Calculations on Nb substituting for Zr (site 2 of 2) in ZrMoN2 [R-3] (1 in 12) with DFT (PBEsol) yield a substitution energy of 0.70 eV.
Calculations on the RuPdGa2(110) surface [Fm-3m] (4.3 Å film) with DFT-LDA yield a workfunction of 4.92 eV.
With r2SCAN meta-GGA, we obtain for the VMo4(100) surface [C2/m] (18.9 Å film) a computed E_gap of 0.00 eV.
With HSE06 hybrid DFT, we obtain for the K2CuCoH6(11-20) surface [P-3m1] (11.1 Å film) a surface energy σ of 0.36 J/m^2.
With TASK, we obtain for the AgAl6(001) surface [I4/mmm] (13.7 Å film) a near-Fermi-level density of states (DOS, window half-width ≈ 0.2 eV) of 0.321 states/eV per atom.
Calculations on a (100)-oriented slab of Fe4Pt2Pd2Ni (about 11 Å thick (on the ordered crystal's own axes)) with HSE06 hybrid DFT yield a computed E_gap of 0.00 eV.
Calculations on Li2SiO3 [Cmc21] with r2SCAN meta-GGA yield a formation energy per atom of -2.78 eV per atom. Experiment gives it a formation enthalpy of -1648.1 kJ/mol (298 K).
With r2SCAN0, we obtain for a Ga-on-In substitution (Ga_In) in Ra2CuInO4 [P4/mmm] (1 in 4) a computed max. energy gap near EF of 3.789 eV and a computed energy of the lowest unoccupied state relative to the highest occupied state of 3.789 eV.